DFT-PBEsol gives monoclinic Nb2Y2CSi2 [C2/m, #12] a ΔE_f of -0.63 eV per atom.
PET-OMat-S (machine-learned potential) gives tetragonal Ir4Ti3 [I4/mmm, #139] a ΔE_f of -0.49 eV per atom.
DFT (LDA) gives tetragonal In3CdCo4 [P4/mmm, #123] (remark: doubtful: it includes the strain energy of another functional's geometry) a ΔE_f of 0.11 eV per atom.
PBEsol+D3(BJ) predicts that monoclinic Bi2HgO4 [C2/m, #12] (remark: doubtful: it includes the strain energy of another functional's geometry) has a ΔE_f of -0.96 eV per atom.
DFT-HSE06 predicts that orthorhombic Fe3Co5 [Cmmm, #65] (remark: doubtful: it includes the strain energy of another functional's geometry) has a ΔE_f of -0.32 eV per atom.
SOGGA predicts that tetragonal AgLiNi4Zr4 [P4/mbm, #127] has a ΔE_f of -0.31 eV per atom.
MS-B86bl gives tetragonal Al4PtGd2Si2 [I4/mmm, #139] (remark: doubtful: it includes the strain energy of another functional's geometry) a ΔE_f of -0.73 eV per atom.
HSE06+D3(BJ) gives Zr3S2Se2Te2 [P-3m1] (P-3m1 order with 17% unlike pairs) (remark: doubtful: it includes the strain energy of another functional's geometry) a ΔE_f of -1.45 eV per atom.
DFT-r2SCAN gives HfMoSi3C5 [P3m1] a ΔE_f of -0.08 eV per atom.
DFT-HSE06 gives MgCd2Hg2Se5 [C2/m] (remark: doubtful: it includes the strain energy of another functional's geometry) a ΔE_f of -0.53 eV per atom.
TM predicts that orthorhombic Al3PtTi2 [Cmmm, #65] (remark: doubtful: it includes the strain energy of another functional's geometry) has a ΔE_f of -0.65 eV per atom.
DFT-r2SCAN predicts that trigonal ZnCdPb2Se4 [P3m1, #156] has a ΔE_f of -0.59 eV per atom.